DFT results

Within OFR2, neutral phosphorus on the sulfur site (P_S) in rhombohedral Zr₄P₃S (space group R3̄m, No. 166) (32-atom supercell) is found to have a density of states within about 0.4 eV of the Fermi level of 0.453 states/eV per atom.